Péligot's salt (KCrO3Cl) by DFT-r2SCAN => enthalpy of formation -1.88 eV atom⁻¹